DFT results

Compound	Space group	Case	Method	Remark	Result
ZrNa₂Se₃	C2/m	substitutional Mg impurity at the Na site (MgNa) (site 1 of 3), 1 of 12 replaced	HSE06	-	computed maximum bandgap in the neighbourhood of the Fermi energy 1.522 eV; largest atomic spin magnetic moment 0.137 μ_B
Pd₂TeSe₆	P3̄1m	(112̄0)-oriented surface, thickness t = 10.1 Å	HSE06	doubtful: it includes the strain energy of another functional's geometry	surface energy per unit area -0.1 J/m2
MgCdCu2O4	Cmmm	-	r2SCAN	doubtful: the cell's symmetry or starting geometry may have kept it from a lower structure	avg. distance from Cu to its 6 NNs 2.171 Å
Al₂InZn₂	-	film with its surfaces parallel to the (100) planes, about 10 Å thick, orientation given in the ordered crystal's axes, with tin in place of the outermost indium	PBEsol	-	mean nearest-neighbour distance 2.602 Å; vertical distance between the top and bottom atoms 8.021 Å; substituent–host nearest-neighbor distance in the film 2.912 Å
Ta8Rh	I4/mmm	(100) surface, 9.7 Å film	PBEsol	-	surface energy per unit area 3.3 J/m2
BiHg₁₄Se₉Te₆	Cm	-	r2SCAN	-	computed highest occupied to lowest unoccupied eigenvalue gap 0.000 eV
Ca3Pt2Rh2Ge4	Immm	neutral Rh-on-Ge antisite (3-fold site), 33-atom cell	PBEsol	-	electronic density of states near the Fermi level (within about 0.4 eV) 0.420 states/eV per atom
Ag₂Ba₂AsSb	P6̄m2	(112̄0)-oriented surface, thickness t = 7.0 Å	PET-MAD-S 1.6+D3(BJ) (machine-learned potential)	-	surface energy per unit area 0.9 J/m2